{"formula": "orthorhombic Nb₂O₅", "sg": "Pbam", "case": "tin-for-niobium substitution (SnNb), 1 of 8 replaced", "xc": "r2SCAN meta-GGA", "net spin moment of the cell [μB]": 1, "largest spin moment on one atom [μB]": 0.639}
{"formula": "bcc Ta", "xc": "WC", "density of states within about 0.4 eV of the Fermi level [states/eV per atom]": 1.314}
{"formula": "IrO2", "sg": "P42/mnm", "case": "(100) surface, 11.4 Å film", "xc": "DFT (PBE)", "surface energy [J/m2]": 1.9}
{"formula": "monoclinic Ga₄Al₄P₃As₅", "sg": "Pm", "case": "neutral gallium vacancy defect (VGa) (site 4 of 4), vs. pure elements, 32 atoms/cell", "xc": "MACE-MPA-0 (machine-learned potential)", "formation energy [eV]": 3.4}
{"formula": "AgHF2", "sg": "R-3m", "case": "(11-20) surface, 9.3 Å film", "xc": "HSE03", "electron affinity [eV]": 3.5}
{"formula": "orthorhombic PtPdGe₂ (100)", "sg": "Pmn2₁", "case": "3.6-Å-thick slab", "xc": "MACE-MPA-0 (machine-learned potential)", "surface energy [J/m2]": 0.8}
{"formula": "tetragonal CoCu", "sg": "P4/mmm", "xc": "RPBE", "remark": "doubtful: the cell and its end members may not have kept one structure", "energy of mixing from Co and Cu in the Fm-3m structure [meV/atom]": 159.1}
{"formula": "1T-TiSe₂", "case": "niobium-for-titanium substitution (NbTi), (0001)-oriented, in-plane biaxial strain of -3.6%, 1 of 9 sites doped", "xc": "optB88-vdW", "density of states within about 0.4 eV of the Fermi level [states/eV per atom]": 0.381}
{"formula": "tetragonal NiZnAl₄ (100)", "sg": "I422", "case": "12.1-Å-thick slab", "xc": "DFT (PBEsol)", "density of states within about 0.2 eV of the Fermi level [states/eV per atom]": 0.443}
{"formula": "Ni (110)", "case": "7.3-Å-thick slab", "measured": "Ni (fcc, Fm-3m): mean surface energy = 2.27 J/m² (value for 0 K)", "xc": "DFT-LDA", "remark": "doubtful: it includes the strain energy of another functional's geometry", "surface energy [J/m2]": 3.4}
{"formula": "monoclinic Ga₅As₄Sb", "sg": "Cm", "xc": "PET-MAD-S 1.6 (machine-learned potential)", "remark": "without LO-TO splitting", "highest zone-center phonon [cm-1]": 258}
{"formula": "GaAlO3", "sg": "Cm", "xc": "SevenNet-l3i5 (machine-learned potential)", "volume [Å³/atom]": 10}
{"formula": "rhombohedral Al₂PAs (112̄0)", "sg": "R3m", "case": "17.8-Å-thick slab", "xc": "HSE06 hybrid DFT", "ionization potential [eV]": 5.9}
{"formula": "corundum-type Ti₂O₃ (0001)", "sg": "R3̄c", "case": "4.7-Å-thick slab", "xc": "PET-OMat-S (machine-learned potential)", "surface energy [J/m2]": 1.1}
{"formula": "hexagonal Zr₃Cu₃PdSi₂", "sg": "P6̄2m", "xc": "WC", "density of states within about 0.4 eV of the Fermi level [states/eV per atom]": 0.496}
{"formula": "trigonal CaCd₂P₂ (112̄0)", "sg": "P3̄m1", "case": "4.3-Å-thick slab", "xc": "PBE0@PBE", "electron affinity [eV]": 3.0}